Calculated properties

W$_{2}$MoVS$_{8}$ (No. 44) by rVV10 (remark: doubtful) -> density of electronic states g(E) within roughly 0.4 eV on either side of the Fermi level 0.296 states/eV per atom